DFT results

At the DFT-PBEsol level, ordered MgHf0.5Zr0.5O3 in P4/mmm (remark: doubtful) shows a hole mass (harmonic mean over directions) of 1.616 m_e.